Computed values

Task: estimate the HSE06 on r2SCAN+rVV10 geometries result for single-layer SnTe with the SnS-type structure (in a form with no polar shift, on the polar form's lattice) (remark: not checked against measurements).
Answer: energy relative to the polar form 18.29 meV per 4-atom cell

Q: What does r2SCAN+rVV10 give for single-layer SnSe with the SnS-type structure (at -2% strain along the zigzag axis with the other axis held, in a form with the polar displacement turned along the zigzag axis, on the polar form's lattice) (remark: not checked against measurements)?
A: The energy relative to the polar form is 72.17 meV per 4-atom cell.

Task: estimate the r2SCAN+rVV10 result for an SnS-type monolayer of SnS (at +1% biaxial strain, in a form with the polar displacement turned along the zigzag axis, on the polar form's lattice) (remark: not checked against measurements).
Answer: energy relative to the polar form 132.86 meV per 4-atom cell

Q: What does LDA give for single-layer GeSe with the SnS-type structure (at -2% strain along the zigzag axis with the other axis held, in a form with the polar displacement turned along the zigzag axis, on the polar form's lattice) (remark: not checked against measurements)?
A: The energy relative to the polar form is 24.99 meV per 4-atom cell.

Task: estimate the r2SCAN+rVV10 result for single-layer GeS with the SnS-type structure (at -1% biaxial strain, in a form with the polar displacement turned along the zigzag axis, on the polar form's lattice) (remark: not checked against measurements; the gap closes away from the polar form, so it's sensitive to the k-mesh).
Answer: energy relative to the polar form 812.50 meV per 4-atom cell